First-principles data

r2SCAN run on PrNi2Pd2Al [Cmmm] finished: plasma energy ħω_p (r2SCAN) = 3.91 eV, r2SCAN resistivity of a square wire of width 8 nm at 300 K = 26.3 micro-ohm cm, phonon contribution to the resistivity at 77 K (Ziman formula, r2SCAN meta-GGA) = 2.36 micro-ohm cm, electron transport lifetime τtr at 300 K (Drude model, r2SCAN) = 23.3 fs, phonon-limited temperature coefficient of resistivity α (r2SCAN, 300 K) = 0.359 % per K, ratio of the largest to the smallest principal resistivity calculated with r2SCAN = 1.82
r2SCAN run on CaPt2AuB [I4mm] finished: plasma energy ħω_p (r2SCAN) = 2.43 eV, r2SCAN resistivity of a square wire of width 8 nm at 300 K = 59.5 micro-ohm cm, phonon contribution to the resistivity at 77 K (Ziman formula, r2SCAN meta-GGA) = 4.69 micro-ohm cm, Drude transport lifetime τtr at T = 300 K = 31.7 fs, phonon-limited temperature coefficient of resistivity α (r2SCAN, 300 K) = 0.384 % per K, ratio of the largest to the smallest principal resistivity calculated with r2SCAN = 1.05
r2SCAN run on Cu2InSeS2 [Cc] finished: plasma energy ħω_p (r2SCAN) = 2.64 eV, r2SCAN resistivity of a square wire of width 8 nm at 300 K = 52.9 micro-ohm cm, phonon contribution to the resistivity at 77 K (Ziman formula, r2SCAN meta-GGA) = 6.24 micro-ohm cm, electron transport lifetime τtr at 300 K (Drude model, r2SCAN) = 19.1 fs, relative temperature coefficient of the electron-phonon resistivity, d(ln ρ)/dT, at 300 K = 0.365 % per K, ratio of the largest to the smallest principal resistivity calculated with r2SCAN = 1.66
r2SCAN run on Li6Pd5As [P2/m] finished: plasma energy ħω_p (r2SCAN) = 3.90 eV, r2SCAN resistivity of a square wire of width 8 nm at 300 K = 16.2 micro-ohm cm, phonon contribution to the resistivity at 77 K (Ziman formula, r2SCAN meta-GGA) = 1.81 micro-ohm cm, electron transport lifetime τtr at 300 K (Drude model, r2SCAN) = 29.0 fs, phonon-limited temperature coefficient of resistivity α (r2SCAN, 300 K) = 0.371 % per K, ratio of the largest to the smallest principal resistivity calculated with r2SCAN = 5.18